First-principles data

Task: estimate the GGA-PBEsol result for SnTe2 (I4/mcm).
Answer: elastic constant C33 49.41 GPa, elastic constant C44 24.73 GPa and Poisson's ratio from the Hill-averaged bulk and shear moduli 0.342

Q: What does GGA-PBEsol give for SrLiP (P6_3/mmc) (in the unit cell of SrLiAs)?
A: The elastic constant C33 is 60.49 GPa, the elastic constant C44 is 33.17 GPa, the Poisson's ratio from the Hill-averaged bulk and shear moduli is 0.150, the polycrystalline longitudinal sound velocity is 5.102 km/s, the aggregate shear-wave velocity VS is 3.273 km/s and the θD from elastic constants is 375.7 K.

Task: estimate the HSE06 result for Ni2PdIn2 (P3m1) (in the unit cell of Ni2CuIn2).
Answer: elastic constant C33 284.4 GPa, elastic constant C44 32.30 GPa, Poisson's ratio from the Hill-averaged bulk and shear moduli 0.362, polycrystalline longitudinal sound velocity 4.530 km/s, aggregate shear-wave velocity VS 2.104 km/s and θD from elastic constants 279.9 K

Task: estimate the GGA-PBEsol result for Ba2PdAg3Ga4 (P-4m2).
Answer: elastic constant C33 81.33 GPa, elastic constant C44 18.25 GPa, Poisson's ratio from the Hill-averaged bulk and shear moduli 0.372, polycrystalline longitudinal sound velocity 3.399 km/s, aggregate shear-wave velocity VS 1.533 km/s and θD from elastic constants 183.5 K